Calculated properties

Si: silicon with 3 O and 1 Si added, structure 676b2c / PBEsol / total energy change from the initial state 0.64 eV